formula  symmetry  case  method  remark  result
HfTeS2  -  Cl_Te in a sheet, doped with 25% chlorine  RPBE  -  density of states within about 0.4 eV of the Fermi energy 0.158 states/eV per atom
(100) platinum dibismuthide surface  I4/mmm, no. 139  5.1 Å thick  PBEsol  -  work function Φ 4.06 eV
LiAg2Cl2Br  P3m1, no. 156  -  LAK  doubtful: it includes the strain energy of another functional's geometry  enthalpy of formation -1.15 eV atom⁻¹
Pt3Fe3Sb2As  P-6, no. 174  -  PBE  -  volumetric mass density 12.04 g/cc; average nearest-neighbor distance ⟨dNN⟩ 2.624 Å; lattice constant a 7.558 Å; lattice parameter c 2.987 Å; average distance between As and its 11 nearest neighbours 2.748 Å; average distance between Sb and its 11 nearest neighbours 2.840 Å
ScLaAs2O8  I-4m2, no. 119  -  HSE06  -  calculated energy band gap 5.17 eV
TlYMg  P-62m, no. 189  -  LDA  doubtful: it includes the strain energy of another functional's geometry  enthalpy of formation -0.43 eV atom⁻¹
bismuth(III) sulfide  R-3m, no. 166  free-standing 2D crystal, 1 layer thick  r2SCAN+rVV10  -  conduction band minimum below the vacuum level 5.23 eV
Zr2Ge2SeS  P4mm  neutral Ge-on-Zr antisite (next to 4 Ge, 4 S and 1 Se), 24-atom cell, from the pure elements  PET-MAD-S 1.6 (machine-learned potential)  -  formation energy E_f 4.41 eV